Simulation summary

| crystal | case | functional | remark | result |
|---|---|---|---|---|
| a free-standing (101) film of 8 cation layers cut from polar orthorhombic (Pca21) ZrO2 | polar axis c, with 2 × (OH⁻ added on the positive face and H⁺ added on the negative face) per 37 Å² cell | one-shot HSE06 on r2SCAN+rVV10 orbitals and geometries | not checked against measurements; includes the effect of the field from its faces' net charge; it may have no barrier to the lower form; only metastable | slab energy in excess of the bulk crystal and free H$_{2}$O at 0 K, divided by the total area of both surfaces 0.994 J/m^2; total energy referenced to the bulk monoclinic (P21/c) crystal and isolated H$_{2}$O molecules at T = 0 K 349.9 meV per cation; reaction energy relative to the bare film per pair of charges added to the surfaces, with uptake of H$_{2}$O (negative if favorable) -1.820 eV |
| a free-standing (001) film of 6 cation layers cut from tetragonal (P42/nmc) HfO2 | indexed on a 3.6 × 3.6 × 5.2 Å cell, with 1 × (3 O replaced by 2 N) on each face per 25 Å² cell | r2SCAN+rVV10 | not checked against measurements; the film left that phase as it relaxed, and what it became depends on the search | surface excess energy per unit area, averaged over the top and bottom surfaces and referenced to the crystal and free NH$_{3}$ and H$_{2}$O at 0 K 5.104 J/m^2; formation energy relative to bulk monoclinic P21/c and gas-phase NH$_{3}$ and H$_{2}$O at 0 K 1477.5 meV per cation; reaction energy per 3 O replaced by 2 N in the bare film, consuming NH$_{3}$ and releasing H$_{2}$O (negative if favorable) 5.283 eV; size of the vacuum-level shift from one face to the other 0.00 eV |
| free-standing Hf$_{0.5}$Zr$_{0.5}$O$_{2}$ slab (parent phase: polar orthorhombic Pca21, orientation: (001), cation layers: 6) | adsorbate-free, polar axis c, Hf and Zr ordered in alternate layers, +/− faces defined by the as-cleaved polarization | PBEsol on r2SCAN+rVV10 geometries | not checked against measurements; the film left that phase as it relaxed, and what it became depends on the search | surface excess energy per unit area relative to the parent crystal, averaged over both sides 1.553 J/m^2; energy above the bulk monoclinic (P21/c) polymorph 483.0 meV per cation; vacuum level of the positively polarized surface relative to the negatively polarized surface -0.05 eV |